DFT results

Crystal	Space group	Functional	Formation energy [eV per atom]
TlAsSe₂	P2₁/c, #14	DFT (PBEsol)	-0.21